r2SCAN+rVV10 predicts that PH₃ on unpassivated amorphous HfO₂ (molecularly adsorbed at 0.84 per nm²) (remark: one small patch, and a learned potential made the glass) has a shortest bond length between an P atom of the adsorbate and an Hf atom of the surface of 2.82 Å and a largest change in phosphorus-hydrogen bond length on adsorption of -0.015 Å.